{"compound": "ScNaP2Se6", "space_group": "#163", "method": "r2SCAN meta-GGA", "ΔH_f [eV atom⁻¹]": -0.85}